Computed values

the gas-phase dissociative ionization e⁻ + OsI → Os + I⁺ + 2 e⁻
functional: PBE0-D3(BJ)//ωB97X-D3(BJ)
remark: not checked against measurements; includes a large, rough spin-orbit shift
thermochemical reaction threshold ΔE(0 K): 12.94 eV

gas-phase dissociative ionization e⁻ + GaHEt2 → GaEt2⁺ + H + 2 e⁻
functional: ωB97M-V//ωB97X-D3(BJ)
remark: not checked against measurements
thermochemical reaction threshold ΔE(0 K): 9.16 eV

the gas-phase dissociative electron attachment e⁻ + Ga(OH) → Ga⁻ + OH
functional: CCSD(T)//ωB97X-D3(BJ)
remark: not checked against measurements; an atom's spin-orbit lowering may be too small
thermochemical reaction threshold ΔE(0 K): 4.46 eV

the gas-phase ion-pair formation e⁻ + GeMe3(NHMe) → GeMe2(NHMe)⁺ + CH3⁻ + e⁻
functional: B2GP-PLYP-D3(BJ)//ωB97X-D3(BJ)
remark: not checked against measurements
thermochemical reaction threshold ΔE(0 K): 9.03 eV

electron-induced loss of a singly charged hydrogen cation from gas-phase NiHI leaving neutral NiI and 2 free electrons
functional: CCSD(T)//ωB97X-D3(BJ)
remark: not checked against measurements
thermochemical reaction threshold ΔE(0 K): 15.75 eV

gas-phase ion-pair formation e⁻ + Hf(OEt)4 → Hf(OEt)3⁺ + OEt⁻ + e⁻
functional: r2SCAN-D4//ωB97X-D3(BJ)
remark: not checked against measurements
thermochemical reaction threshold ΔE(0 K): 9.16 eV

gas-phase dissociative electron attachment e⁻ + SiMe(NH2)2 → SiMe(NH2) + NH2⁻
functional: CCSD(T)//ωB97X-D3(BJ)
remark: not checked against measurements
thermochemical reaction threshold ΔE(0 K): 2.03 eV

Br⁻ production by DEA to gas-phase NbOBr with NbO as the neutral fragment
functional: r2SCAN-D4//ωB97X-D3(BJ)
remark: not checked against measurements
thermochemical reaction threshold ΔE(0 K): 0.59 eV

gas-phase dissociative ionization e⁻ + ZnMe(NHMe) → Zn(NHMe)⁺ + CH3 + 2 e⁻
functional: r2SCAN-D4//ωB97X-D3(BJ)
remark: not checked against measurements; a ground state's spin is unsure
thermochemical reaction threshold ΔE(0 K): 10.68 eV

the gas-phase dissociative ionization e⁻ + tfac → CH3C(O)CHCO⁺ + CF3 + 2 e⁻, parent molecule: the neutral radical of the trifluoroacetylacetonato ligand
functional: PBE0-D3(BJ)//ωB97X-D3(BJ)
remark: not checked against measurements
thermochemical reaction threshold ΔE(0 K): 10.52 eV

Cl⁻ production by DEA to gas-phase NF2Cl with NF2 as the neutral fragment
functional: PBE0-D3(BJ)//ωB97X-D3(BJ)
remark: not checked against measurements
thermochemical reaction threshold ΔE(0 K): -2.11 eV

gas-phase dissociative electron attachment e⁻ + Nb(NEt2)2 → Nb(NEt2)⁻ + NEt2
functional: B2GP-PLYP-D3(BJ)//ωB97X-D3(BJ)
remark: not checked against measurements; spin-contaminated
thermochemical reaction threshold ΔE(0 K): 3.37 eV

ionizing electron–Zr(OH)2 collision producing Zr(OH) + OH⁺ + 2e in the gas phase
functional: CCSD(T)//ωB97X-D3(BJ)
remark: not checked against measurements; a ground state's spin is unsure
thermochemical reaction threshold ΔE(0 K): 18.24 eV

gas-phase dissociative ionization e⁻ + TiCp(NH2) → TiCp + NH2⁺ + 2 e⁻
functional: PBE0-D3(BJ)//ωB97X-D3(BJ)
remark: not checked against measurements; a ground state's spin is unsure
thermochemical reaction threshold ΔE(0 K): 15.24 eV

Cl⁻ production by DEA to gas-phase SnCl(OH)2 with Sn(OH)2 as the neutral fragment
functional: B2GP-PLYP-D3(BJ)//ωB97X-D3(BJ)
remark: not checked against measurements
thermochemical reaction threshold ΔE(0 K): -1.79 eV

the gas-phase dissociative ionization e⁻ + SiCl2I2 → SiClI2 + Cl⁺ + 2 e⁻
functional: PBE0-D3(BJ)//ωB97X-D3(BJ)
remark: not checked against measurements
thermochemical reaction threshold ΔE(0 K): 17.27 eV